First-principles data

cubic lanthanum aluminum oxide [Pm-3m, cubic] was studied in r²SCAN (remark: doubtful), where its hole mass (harmonic mean over directions) equals 0.903 m_e. A 2D sheet of zirconium(IV) sulfide (180°-twisted bilayer, S-on-S stacking) was studied in PBE+rVV10L, where its ionization potential equals 6.38 eV.